Calculated properties

According to DFT-PBE, monoclinic Tl3AsSe2S in Cm, #8 has a mean electron effective mass of 0.49 m_e.